Computed values

r2SCAN meta-GGA gives an O atom (bonded to 3 In and 1 Zn; 3.45 Å from the defect) at interstitial H (charge +1; as a hydroxyl; nearest metals Zn at 2.4 Å, Zn at 2.5 Å, In at 2.6 Å, Ga at 2.9 Å and In at 3.0 Å) in melt-quenched amorphous InGaZnO4 (quench rate 3 K/ps) (remark: such values missed their lab check; a learned potential made the glass; includes a lasting rearrangement of the glass) a C_Q (e²qQ/h) of ¹⁷O of 3.23 MHz and an EFG asymmetry parameter η of 0.41.